Simulation summary

BaCuSbSe3 (space group P-1), Cd substituting for Sb, 1 in 6 | hybrid DFT (HSE06) (remark: doubtful: it includes the strain energy of another functional's geometry) | substitution energy E_sub: -0.56 eV
Cr2La2C3 (space group C2/m), Fe-on-Cr substitution, 1 in every 8 substituted | r2SCAN+rVV10 | substitution energy E_sub: 0.48 eV
YScSb2 (space group R-3m), Sn substituting for Sb, 1 in 14 | hybrid DFT (HSE06) (remark: doubtful: it includes the strain energy of another functional's geometry) | substitution energy E_sub: 1.53 eV
RuCaSr2O6 (space group P2_1/c), Bi-on-Ru substitution, 1 in every 4 substituted | DFT (PBEsol) | substitution energy E_sub: 0.76 eV
RhNbCa (space group P4/nmm), Ba-on-Ca substitution, 1 in every 8 substituted | DFT (r2SCAN) | substitution energy E_sub: 0.81 eV
MnLiPO4 (space group Cmcm), Fe-on-Mn substitution, 1 in every 4 substituted | DFT (PBEsol) (remark: not the ground state) | substitution energy E_sub: 1.02 eV
Nb8CN3 (space group P-3m1), Cl-on-N substitution (site 2 of 2), 1 in every 12 substituted | DFT (r2SCAN) (remark: doubtful) | substitution energy E_sub: 4.58 eV
GaAl5As5Sb (space group P3m1), Se substituting for Sb, 1 in 4 | hybrid DFT (HSE06) (remark: doubtful: it includes the strain energy of another functional's geometry) | substitution energy E_sub: -0.32 eV
Sc4Ru7Ge6 (space group Im-3m), Si substituting for Ge, 1 in 12 | r2SCAN+SOC | substitution energy E_sub: -0.40 eV
Al2CuPtRu2 (space group P4/mmm), Ag-on-Pt substitution, 1 in every 4 substituted | DFT (r2SCAN) | substitution energy E_sub: 1.75 eV
ordered AlAs0.75Sb0.25 (space group I-42m), S-on-As substitution (site 1 of 2), 1 in every 15 substituted | DFT (PBEsol) | substitution energy E_sub: 0.18 eV
InCu4Mg (space group F-43m), Fe-on-Cu substitution, 1 in every 16 substituted | MACE-MPA-0 (machine-learned potential) | substitution energy E_sub: 0.79 eV
NiSi (space group Pmmn), Sn-on-Si substitution, 1 in every 16 substituted | r2SCAN+SOC (remark: doubtful: it includes the strain energy of another functional's geometry) | substitution energy E_sub: 1.88 eV
β-PbO2 (space group P42/mnm), W substituting for Pb, 1 in 8 | AM05 (remark: doubtful: it includes the strain energy of another functional's geometry) | substitution energy E_sub: -5.01 eV
Fe3MnSi4 (space group R3), Co-on-Fe substitution, 1 in every 12 substituted | hybrid DFT (HSE06) (remark: doubtful: it includes the strain energy of another functional's geometry) | substitution energy E_sub: -1.00 eV
hexagonal-diamond Ge (space group P63/mmc), Br substituting for Ge, 1 in 48 | WC (remark: doubtful: it includes the strain energy of another functional's geometry) | substitution energy E_sub: 1.62 eV
InTi2N (space group P6_3/mmc), Pd-on-In substitution, 1 in every 8 substituted | r2SCAN+D3(BJ) | substitution energy E_sub: -0.38 eV
Ni2YCaAs2 (space group P6_3/mmc), Cu-on-Ni substitution, 1 in every 12 substituted | MACE-MPA-0 (machine-learned potential) | substitution energy E_sub: 0.23 eV
thoreaulite (SnTa2O6), Fe-on-Sn substitution, 1 in every 4 substituted | DFT (r2SCAN) | substitution energy E_sub: 0.91 eV
Sb2Se2Te (space group R3m), Si-on-Se substitution (6-fold site), 1 in every 14 substituted | MS-B86bl (remark: doubtful: it includes the strain energy of another functional's geometry) | substitution energy E_sub: 2.14 eV
WTi2VO8 (space group Cmmm), P substituting for O (next to 2 Ti and 1 V), 1 in 16 | DFT (PBEsol) (remark: not the ground state) | substitution energy E_sub: 6.41 eV
beta-Mn-type Al2Mo3C, W-on-Mo substitution, 1 in every 12 substituted | DFT (PBEsol) | substitution energy E_sub: 0.27 eV
Ag3AsO4 (space group P-43n), W-on-As substitution, 1 in every 4 substituted | r2SCAN+SOC | substitution energy E_sub: -2.57 eV
TaSnTiSe6 (space group P3m1), Pb-on-Sn substitution, 1 in every 4 substituted | r2SCAN+D3(BJ) | substitution energy E_sub: 1.22 eV